First-principles data

A (10-10) slab of Ta2RuN3 (P-62m, hexagonal) (film thickness 13.3 Å) was studied in HSE06, where its calculated E_gap equals 0.00 eV.

Cd3Hg2STe4 (R3m, rhombohedral) was studied in r2SCAN, where its volume equals 33.3 Å³ per atom.

SrCa2N2 (P-3m1) was studied in r2SCAN+rVV10, where its m_h* (harmonic average over directions) equals 1.450 m0.

A neutral Ga vacancy in Mg2GaBiO6 (R3) (40-atom cell) was studied in PBEsol, where its total spin moment m_s of the cell equals 2.998 μ_B and its maximum spin magnetic moment on a single atom equals 0.471 μ_B.

Within HSE06, a (10-10) slab of NbCu2 (P6_3/mmc, hexagonal) (film thickness 12.5 Å) is found to have a DOS within ~0.2 eV of E_F of 0.688 states/eV per atom.

A (100) slab of Ta2WSi2 (P4/mbm, tetragonal) (film thickness 13.1 Å) was studied in PBEsol, where its DOS within ~0.2 eV of E_F equals 0.425 states/eV per atom.

The (010) surface of TaNb2Mo3 (Amm2) (6.4 Å film) was studied in r2SCAN+SOC, where its DOS within ~0.2 eV of E_F equals 1.218 states/eV per atom.

A (001) slab of La3FeC3 (Cmcm, orthorhombic) (film thickness 13.6 Å) was studied in PBEsol, where its γ_surf equals 0.99 J/m².

Within PBEsol, a neutral I vacancy (V_I) (3-fold site) in SrI2-type europium(II) iodide (24-atom host supercell) is found to have a total spin moment m_s of the cell of 57 μ_B and a maximum spin magnetic moment on a single atom of 7.014 μ_B.

A (10-10) slab of RhZn2Al6 (P-62m, hexagonal) (film thickness 18.4 Å) was studied in r2SCAN, where its mean nearest-neighbour distance equals 2.583 Å, its geometric slab thickness excluding atomic radii equals 16.84 Å and its shortest interatomic distance d_min equals 2.534 Å.

Within r2SCAN+rVV10, ZrTeSe4 (C2/m, monoclinic) is found to have a calculated minimum direct band gap of 0.783 eV.

Within rev-vdW-DF2, a Cd substitutional on Sn (Cd_Sn) (7-fold site) in Pt3Sn2 (Cmcm, orthorhombic) (1 in every 12 substituted) (remark: doubtful: it includes the strain energy of another functional's geometry) is found to have a substitution energy E_sub of 0.87 eV.